Simulation summary

| compound | space group | method | luminous transmittance T_lum for a 10 nm thin film [%] | spectral extent of optical hyperbolicity [eV] | average interband contribution to Im(ε) in the 800–2500 nm range |
|---|---|---|---|---|---|
| CsV₂TeO₈ | #147 | r²SCAN | 97 | 0.19 | 1.6 |
| Sr2PdCu3Ge4 | P-4m2 | r²SCAN | 45 | 0.00 | 33 |
| Au₂SbF₈ | #12 | r2SCAN+rVV10 | 94 | 1.70 | 0.10 |
| Pd₅CuAl₆ intermetallic | #65 | r²SCAN | 61 | 0.00 | 17 |
| lanthanum magnesium antimonide (LaMg₅Sb₄) | #164 | r2SCAN+rVV10 | 42 | 0.27 | 3.7 |
| Ag₃SF₆ | #36 | r2SCAN+rVV10 | 76 | 1.27 | 0.00 |
| thulium iron oxide (TmFe₂O₄) | #12 | r2SCAN+U | 90 | 1.02 | 0.05 |
| RuSbTe | #31 | r²SCAN | 27 | 0.00 | 6.4 |
| Y₃TeSe₂ | #164 | r2SCAN+rVV10 | 73 | 0.00 | 21 |
| Sc₆Ge₂SbTe₃ | #12 | r²SCAN | 35 | 0.00 | 7.7 |
| Pd₂TiIn intermetallic | #194 | r²SCAN | 25 | 0.16 | 34 |